PBEsol gives the (111) surface of AuCu3-type YSn3 (Pm-3m) (13.4 Å film) a work function of 4.0 eV.